Computed values

## PbZrSn2O6 (P4mm), 2.5 GPa
DFT-HSE06 results
calculated E_g: 2.74 eV

## HgV (R-3m)
PBEsol+DMFT results
remark: not the ground state
largest persistent d-electron local moment in the paramagnet: 1.841 Bohr magnetons
maximum instantaneous local moment of a d shell: 2.650 Bohr magnetons
quasi-particle mass in units of the bare band mass: 3.648

## Si2HCl5 (P21/c), at 1 GPa
r2SCAN+D3(BJ)-ATM results
mean atomic volume: 23.8 A^3/atom

## HfPt2S2Se4 (Cm)
HSE06+D3 results
calculated lowest direct band-gap energy E_dir: 1.618 eV